First-principles data

When CdS (P63mc) is measured, the bulk modulus is 61.5 GPa.
Q: What does Stillinger-Weber (force field) give for wurtzite CdS [P6₃mc]?
A: The bulk modulus B is 61 GPa.

Task: estimate the optB88-vdW result for Mn3SnN [R-3m].
Answer: theoretical band gap 0.00 eV